DFT results

Formula, Case, Functional, Remark, "Ea of the reverse step, with the products adsorbed apart as the reference [eV]"
the reaction MoCl5* + B* → MoCl4* + BCl* on Mo(110) precovered with 23.2 B per nm², 1.12 nm² cell, rev-vdW-DF2, "this method missed its lab check on clean surfaces' barriers; an adsorbed state may be short-lived; the barrier may be too low, as DFT didn't follow the whole path; DFT didn't follow the whole path", 3.49